Calculated properties

Within PBE0-D3(BJ)//ωB97X-D3(BJ), the gas-phase dissociative electron attachment e⁻ + SnCl3(OEt) → SnCl3⁻ + OEt (remark: not checked against measurements; a structure keeps a stray imaginary mode) is found to have a thermochemical onset at 0 K of -1.15 eV.